Calculations on Cl_O-Ga_Al in alpha-aluminum oxide (space group R-3c) (global-minimum configuration found for each charge state) with DD-r2SCAN (remark: the supercell may bias an open shell's anisotropy; not checked against measurements) yield a rate of change of the formation energy with equibiaxial tensile strain in (001), charge +2, Fermi level at the top of the valence band of -273 meV/%, a strain derivative of the defect formation energy for uniaxial stress along [100] (tensile strain positive), charge state +2, E_F at the VBM, minimum over defect orientations of -122 meV/% and a maximum strain derivative of the defect formation energy over orientations, uniaxial tension along [100], charge state +2, Fermi level at the VBM of -64 meV/%. With DFT (r2SCAN), we obtain for C substituting for Si at the coincidence interface of Si-terminated CoSi2(111) with Ti(0001) (one solute atom per 0.86 nm², matched at 7:12 surface cells, rotated by 10.9°, Ti strained by -2.2% and -2.2%) (remark: this method missed its lab check; an idealized interface, with no sites tried inside the Ti; the partner has distorted; the fracture surfaces are metastable; the host has moments that may be an artifact; the interface was relaxed in a higher electronic state; a lower, rearranged form isn't counted; the conductor would break within itself first) a Rice-Wang change in work of separation per solute atom, solute on the Ti fracture surface (negative if embrittling) of 0.23 eV. With LC-ωPBE-D3(BJ)/SMD//B3LYP-D4, we obtain for the oxidation of the Si-Si bond in the Si(OH)3-Si(GeH3)3 cluster (a model for SiGe) by CH3C(O)OOH in aqueous medium (1 M etchant, +3 explicit H2O, multi-step oxidation) (remark: this method missed its lab check; the change with temperature is unreliable) a log₁₀(k_TST/s⁻¹) per bond (80 °C, [etchant] = 1 M) of -1.6. With harmonic transition-state theory on r2SCAN+rVV10//rev-vdW-DF2, we obtain for the reaction AlH3(N(CH3)3)* → AlH3* + N(CH3)3* on Al/Ni-terminated NiAl(110) precovered with 2.1 PF3 per nm² (in-plane cell area 0.94 nm²) (remark: the same calculation in rev-vdW-DF2 missed its lab check on clean surfaces' barriers; only an estimate, as no saddle converged; may be too fast, as any rise to the separated fragments isn't counted) a log10 of the rate constant of the forward reaction in s⁻¹ at 200 °C of 4.8, a log10 of the rate constant of the forward reaction in s⁻¹ at 300 °C of 6.4, a log10 of the rate constant of the forward reaction in s⁻¹ at 400 °C of 7.6 and a log10 of the reactive sticking probability at 300 °C, assuming no blocking by the layer of 0.0. With rev-vdW-DF2//r2SCAN+rVV10, we obtain for the etch step (*Ge)2(*GeH)Ge(OH) + HF(g) → (*Ge)2GeF(OH) + *GeH2 (HF breaking the Ge-Ge dimer bond) on Ge(100)-(2×1) surface with one OH and one H per dimer (all OH on the same side of the dimer row) (at the Ge that loses its 2.51 Å bond, starting from O at 1.80 Å and Ge at 2.44, 2.45, 2.51 Å, 1.28 nm² surface cell) (remark: not checked against measurements) an energy of adsorption before reaction (negative = favourable) of -0.79 eV and an energy of reaction (infinitely separated reactants to product) of -0.46 eV. Calculations on a w-AlN(0001) capacitor (Pt(111) electrodes, shorted, V = 0) (8 cation planes thick, fcc Pt strained to fit the film, abrupt single-domain model, with 2/3 N added for each outermost cation at its top interface, at the bottom electrode) with RPBE on r2SCAN+rVV10 geometries (remark: the same calculation in r2SCAN+rVV10 missed its lab check; an electrode reconstructed; includes any change in the interface's bonding) yield a ΔΦ_B for electrons (P away from electrode − P toward electrode) of 0.01 eV. Calculations on Li on As's site in alpha-As2Te3 (space group C2/m) (on the 4i site with 3 Te neighbours at a mean 2.67 Å) with hybrid DFT (HSE06) (remark: a further charge may be stable; this method missed its lab check) yield a highest thermodynamically stable charge state of 0.00 e and a lowest stable charge state of -2 e. With DD-RSH-CAM, we obtain for Ca_Ti in tetragonal perovskite PTO a nearest-neighbour Ca–O distance, charge state 0 of 2.22 angstrom, a displacement of Ca from the lattice site in charge state 0 of 0.08 angstrom, a nearest-neighbour Ca–O distance, charge state -2 of 2.18 angstrom and a displacement of Ca from the lattice site in charge state -2 of 0.15 angstrom. Calculations on (111) cleavage through a layer of substitutional Bi on Rh sites in rhodium metal (space group Fm-3m) (Bi coverage 4.0 atoms nm⁻² or 1 per 4 primitive 1×1 cells, no net cell charge, cleavage through a 2.19 Å interlayer gap, Bi on the relaxed free surface after separation) with DFT (r2SCAN) yield a work function Φ (of the face with Bi) of 4.23 eV. Calculations on Mg_Hf-Li_i in baddeleyite-type hafnia (charge -1, atom: Mg with 6 O at 2.01 to 2.31 Å and 1 Li at 2.30 Å, part of the defect) with HSE06 ΔSCF on r2SCAN geometries (remark: such values missed their lab check, which had only other elements; the frozen core may make Mg's shifts 10 to 20% too large) yield a Mg 2p core-level binding energy shift relative to substitutional Mg on the Hf site in charge state -2 of 0.14 eV. Calculations on an In atom (with a share of the trapped electrons; neighbours O at 2.13, 2.19, 2.21, 2.28 and 2.41 Å; nearest metal Ga at 2.63 Å; 1.92 Å from the defect) at an O vacancy (charge 0; the missing O was bonded to 1 In and 2 Ga; nearest metals Ga at 1.5 Å, In at 1.9 Å, Ga at 2.2 Å, Ga at 3.4 Å and Ga at 3.5 Å) in amorphous indium gallium zinc oxide with an atomic ratio of In:Ga:Zn = 3:2:1 with DFT (r2SCAN) (remark: a learned potential made the glass) yield a n_s(defect) − n_s(no defect) within the same atom's sphere of 0.07. With r2SCAN on r2SCAN+rVV10 geometries, we obtain for a surface Ti atom (bonded to 5 O, and to O of the adsorbate; 0.7 Å below the adsorbate-free surface's top heavy atom) beside intact adsorbed hexafluoroacetylacetone (enol) on bare TiO2 anatase (101) surface (at a coverage of 0.86/nm²) (remark: at best metastable, as a reacted form is lower) a Ti Bader charge (ground state) of 2.32 e. Calculations on a C atom (bonded to 2 H, O and C; one of 4 alike) of intact adsorbed Si(OEt)4 on clean (111) surface of copper (at a coverage of 0.67/nm²) with RPBE ΔSCF on r2SCAN+rVV10 geometries (remark: not checked against measurements) yield a core-level C 1s binding-energy shift (relative to C bonded to 2 H, O and C in gaseous Si(OEt)4, after adding the adsorbate-free surface's work function) of -0.62 eV. With r2SCAN on HSE06 geometries, we obtain for Mg_B-V_B in c-boron nitride (charge -1, spin 1/2, about C1 symmetry, nucleus: N with 3 B at 1.51 to 1.53 Å, with the most spin) (remark: the ground state is unsure; in a test radical the isotropic part was over 25% off the all-electron value) a ¹⁴N isotropic hyperfine coupling constant of 52.3 MHz and a dipolar hyperfine coupling T of ¹⁴N (A∥ = A_iso + 2T) of 29.4 MHz. With r2SCAN+rVV10, we obtain for the short-circuited Ru/wz-AlN/Ru heterostructure with all layers (0001)-oriented (8 cation planes thick, hcp Ru strained to fit the film, abrupt single-domain model, with 2/3 N added for each outermost cation at its top interface, polarized away from the top interface) (remark: the same calculation in HSE06 missed its lab check) an n-type SBH (polarization away from the interface) of 1.83 eV, an n-type Schottky barrier with polarisation pointing towards the interface of 3.14 eV, a Schottky barrier for holes Φ_Bp (P away from the contact) of 3.13 eV and a hole Schottky barrier height with polarization pointing toward the interface of 1.82 eV. With DFT (r2SCAN), we obtain for Cl on C's site next to interstitial H in 4H-SiC (space group P63mc) (on the quasi-cubic site of C, net spin 0 μB at charge +2 and 1 μB at charge +1) (remark: depends on the cell's size; such values missed their lab check) a photoluminescence linewidth at 0 K for recombination of a conduction-band electron with the defect in charge state +2 of 0.27 eV and an emission FWHM at 0 K for hole capture in charge state +1 of 0.46 eV. With HSE06 on r2SCAN geometries, we obtain for a Zn atom (bonded to 4 O; 3.86 Å from the defect) at an O vacancy holding one H (charge -1; as H on metal; the missing O was bonded to 2 Ga and 1 Zn; nearest metals Ga at 1.5 Å, Ga at 1.6 Å, Zn at 2.0 Å, Ga at 3.5 Å and Zn at 3.5 Å) in amorphous indium gallium zinc oxide with an atomic ratio of In:Ga:Zn = 1:3:2 (remark: such values missed their lab check; a learned potential made the glass; metals trap two of the electrons, and in HSE06 such forms are almost never as stable as charge +1) a ⁶⁷Zn C_Q of 23.0 MHz. With optB88-vdW//rev-vdW-DF2, we obtain for the reaction ScCp3* → ScCp2* + (Cp)* on Al/Sc-terminated Al3Sc(111) precovered with 3.4 C2H5 per nm² (in-plane cell area 2.03 nm²) (remark: the same calculation in rev-vdW-DF2 missed its lab check on clean surfaces' barriers; the layer rearranges into a higher form than its reference, and a lower one may exist; any barrier to entering the layer is left out; only an estimate, as no saddle converged) an E_a,app (from the gas-phase reactant) of -1.13 eV. Calculations on a single W adatom on Ru(0001) with 0.25 ML Ge substituted into the top layer with transition-state theory on r2SCAN+rVV10 (remark: not checked against measurements; the slab's magnetism may be an artefact; the added element's arrangement is assumed; the prefactor is assumed, and may be tenfold off) yield a Γ_hop per path in the easiest direction at 25 °C of 0.32 s⁻¹, a Γ_hop per path in the easiest direction at 100 °C of 190 s⁻¹, a Γ_hop per path in the easiest direction at 250 °C of 290000 s⁻¹ and a Γ_hop per path in the easiest direction at 400 °C of 1.8e+07 s⁻¹. Calculations on an O atom (neighbours Ga at 1.87 Å (which has 3 O), Ga at 1.90 Å (5 O), Zn at 1.94 Å (3 O); 2.88 Å from the defect) at an O vacancy with one H 2.9 Å away (charge 0; as H on metal; the missing O was bonded to 3 Ga; the metals nearest to the vacant site are Ga at 1.7 Å, Ga at 1.8 Å, Ga at 2.2 Å, Ga at 3.4 Å and Ga at 3.4 Å) in amorphous Ga-Zn oxide (Ga:Zn = 5:1) with HSE06 on r2SCAN geometries (remark: not checked against measurements; a learned potential made the glass; this form is never the stable one in HSE06) yield an isotropic ¹⁷O hyperfine constant a_iso of -69.0 MHz, a smallest-magnitude principal value of the ¹⁷O hyperfine tensor of -54.0 MHz, a ¹⁷O hyperfine coupling A_yy (intermediate-magnitude principal value) of -55.0 MHz and a ¹⁷O HFC tensor principal value of greatest magnitude of -99.0 MHz. With RPBE at r2SCAN's lattice, we obtain for Al_Ge-Si_Ge in alpha-quartz germania (space group P3_121) (charge -1, C1 symmetry, local vibrational mode: the 3rd highest of 11) (remark: its lab check passed, but had no case like this; may lie within the host's longitudinal optical band) a mode frequency (harmonic) of 944 cm⁻¹. With PBEsol on r2SCAN geometries, we obtain for vacancy-mediated migration of lithium in trimolybdenum silicide (space group Pm-3n) (replacing molybdenum, with a molybdenum-site vacancy as its partner) (remark: not checked against measurements) an impurity–vacancy binding energy (positive if attractive) of 0.19 eV. Calculations on O trapped at a vacancy of Al in Ti2AlN (space group P63/mmc) (O next to 3 Ti) with DFT (r2SCAN) (remark: rough, from a coarse k-mesh) yield a relaxation volume ΔV_rel of 2.2 Å³. Calculations on an isolated Sn atom adsorbed on the basal plane of single-layer 1T-PtSe2 with rev-vdW-DF2 (remark: the same calculation in r2SCAN+rVV10 missed its lab check on metal adatoms) yield an adsorption energy relative to the free atom (negative = bound) of -1.839 eV. With RPBE molecular dynamics, we obtain for one impact of a neutral 50 eV Ar atom on clean MgO(100) (0° incidence, targeted 0.1 Å from the highest atom, which is O, passing 0.09 Å from O level with the top and 0.10 Å from Mg 2.1 Å under the top, 0 K slab) (remark: not checked against measurements; one trajectory, not a mean) a kinetic energy of the reflected argon atom of 7.20 eV and an Ar energy retention on reflection of 14.4 %. Calculations on Sc_Zr-Sc_Zr in monoclinic zirconium dioxide (charge -1, spin 1/2, about C1 symmetry, nucleus: O with 2 Zr at 2.02 to 2.05 Å and 1 Sc at 2.15 Å, 2.76 Å from the atom with the most spin) with hybrid DFT (HSE06) (remark: this charge is never the stable one) yield a smallest-magnitude principal value of the ¹⁷O hyperfine tensor of 0.71 MHz, a principal component of A(¹⁷O) with the second-largest magnitude of 0.95 MHz, an oxygen-17 hyperfine interaction tensor eigenvalue farthest from zero of -10.2 MHz and a core-polarisation term of the isotropic ¹⁷O HFCC of 2.91 MHz. With DFT (r2SCAN), we obtain for a threefold-coordinated Si atom with one dangling bond and three O neighbours, near the interface between SiO2 and Si(110) (4.3 Å into the amorphous SiO2 from interface 2, total charge 0, reaction: Si-H + H2O → Si-OH + H2) (remark: one path at one site in one model; may include a change elsewhere in the stack; the reactants have a lower arrangement; not checked against measurements) an initial-state energy E_IS referenced to the isolated neutral passivated dangling bond and H2O(g) of 0.34 eV. With DFT (r2SCAN), we obtain for Sc migration by the vacancy mechanism in ZrC (space group Fm-3m) (on Zr's site, paired with a vacancy of Zr) a Q_B(Sc, TS) from Bader charge analysis of 1.74 e, a magnetic moment of Sc at the transition state of 0 μ_B, a relaxation volume at the saddle point of 6.5 Å³ and a minimum Sc-C distance at the transition state of 2.34 angstrom. Calculations on the reaction of Ni(tmeda)Cl2 with F in the gas phase to form Ni(CH3N(CH3)CH2CHN(CH3)CH3)Cl2 + HF (tmeda: tetramethylethylenediamine) with PW6B95-D3(BJ)//ωB97X-D3(BJ) (remark: the same calculation in ωB97M-V missed its lab check on transition metals' reaction enthalpies; spin-contaminated) yield a heat of reaction ΔH at 298 K of -209.3 kJ/mol. Calculations on an O atom (bonded to 2 In and 1 Ga; 3.79 Å from the defect) at interstitial H (charge -1; as a hydroxyl; nearest metals Ga at 2.4 Å, Ga at 2.6 Å, Ga at 2.6 Å, In at 2.7 Å and In at 3.4 Å) in amorphous In-Ga oxide (In:Ga = 1:1) with HSE06 on r2SCAN geometries (remark: such values missed their lab check; a learned potential made the glass; metals trap two of the electrons, and in HSE06 such forms are almost never as stable as charge +1) yield a ¹⁷O NMR quadrupolar coupling parameter C_Q of 4.72 MHz. With transition-state theory on r2SCAN+rVV10, we obtain for the etch step F2(g) → F (on a further Si) + F (on the site's neighbour Si), with the surface's Si-Si parted (the first reaction of F2 near the Si-Si chain bond of (*Si)(*SiF)2SiF) on F-terminated Si(110) (one F per surface Si atom) (simulation cell of 1.25 nm²) (remark: this method missed its lab check on barriers; a lower path may exist; another bond may react more easily) a base-10 logarithm of the reaction rate in s⁻¹ per unoccupied site, starting from the gaseous reactant at 1 Torr and 25 °C of 3.4, a base-10 logarithm of the reaction rate in s⁻¹ per unoccupied site, starting from the gaseous reactant at 1 Torr and 250 °C of 3.5, a base-10 logarithm of the reaction rate in s⁻¹ per unoccupied site, starting from the gaseous reactant at 1 Torr and 600 °C of 3.8, a log10 of the elementary-step rate constant in s⁻¹ from the adsorbed state at T = 25 °C of 10.2 and a log10 of the elementary-step rate constant in s⁻¹ from the adsorbed state at T = 250 °C of 11.1. Calculations on the etch step (*Si)GeF3 + HF(g) → *SiH + GeF4(g) (HF breaking the last Ge-Si back bond; once the site has reacted with 2 F2) on Si0.5Ge0.5(100)-(2×1):F (one F per dimer atom) (at the Ge that starts bonded to F at 1.70, F at 1.76, F at 1.76, F at 2.27 and Si at 2.37 Å, whose 2.37 Å bond breaks, 1.22 nm² cell) with transition-state theory on HSE06-D3(BJ)//r2SCAN+rVV10 with a ωB97M-V cluster correction (remark: r2SCAN+rVV10 missed its lab check on barriers; one random arrangement of the alloy) yield a base-10 logarithm of the reaction rate in s⁻¹ per unoccupied site, starting from the gaseous reactant at 1 Torr and 25 °C of -28.0, a base-10 logarithm of the reaction rate in s⁻¹ per unoccupied site, starting from the gaseous reactant at 1 Torr and 250 °C of -14.9, a base-10 logarithm of the reaction rate in s⁻¹ per unoccupied site, starting from the gaseous reactant at 1 Torr and 600 °C of -7.8, a log10 of the elementary-step rate constant in s⁻¹ from the adsorbed state at T = 25 °C of -22.2 and a log10 of the elementary-step rate constant in s⁻¹ from the adsorbed state at T = 250 °C of -7.4.